Within r2SCAN, Sr3AlSbO7 (space group I4mm) is found to have a bulk modulus of 121 GPa. Within r2SCAN, IrZn2Ge (space group P63/mmc) is found to have a bulk modulus of 153 GPa. Cs2Zr(IO3)6 (space group R-3) was studied in r2SCAN, where its bulk modulus equals 24 GPa. MgAu3Al2 (space group P4/mmm) was studied in r2SCAN, where its bulk modulus equals 118 GPa. Within r2SCAN, Ca3Cu2Zn2Sb4 (space group P-3m1) is found to have a bulk modulus of 54 GPa. Cu5MgO8 (space group F-43m) was studied in r2SCAN, where its bulk modulus equals 180 GPa. Within r2SCAN, BaSr2MgSi2O8 (space group P-3m1) is found to have a bulk modulus of 110 GPa. Within r2SCAN, Y2AgSi2 (space group C2/m) is found to have a bulk modulus of 93 GPa. Ca8AuSb5 (space group I-4) was studied in r2SCAN+rVV10, where its bulk modulus equals 42 GPa. C14H28CuN2O12S2 (space group P-1) was studied in r2SCAN+rVV10, where its bulk modulus equals 19 GPa. NbAl2 (space group Cmmm) was studied in r2SCAN, where its bulk modulus equals 136 GPa. ordered Hf0.5Zr0.5Se2 (space group C2/m) was studied in r2SCAN+rVV10, where its bulk modulus equals 33 GPa. Within r2SCAN, Ti6PtSn (space group Pm-3) is found to have a bulk modulus of 142 GPa. Within r2SCAN, Y4Cu2ZnGa (space group R-3m) is found to have a bulk modulus of 71 GPa. La2Pd2Cu (space group Immm) was studied in r2SCAN, where its bulk modulus equals 83 GPa. Sc3FeAl3Sn2 (space group P-62m) was studied in r2SCAN, where its bulk modulus equals 85 GPa.